Calculated properties

| compound | theory | shortest nearest-neighbour distance across the interface [Å] | dipole-induced potential shift at the interface [eV] |
|---|---|---|---|
| film of W(110) (Im-3m) on K2PdCl6(111) (Fm-3m) | r²SCAN+rVV10 | 2.47 | -0.900 |
| Pnma Ni2Si(001) on Cmc21 K2S3(010), fit 3 | r²SCAN+rVV10 | 2.13 | 0.422 |
| film of ZrN(100) (Fm-3m) on BaO2(001) (I4/mmm) | r²SCAN+rVV10 | 1.85 | -1.15 |
| film of Ta2C(0001) (P-3m1) on BaO2(001) (I4/mmm) | r²SCAN+rVV10 | 2.10 | 0.346 |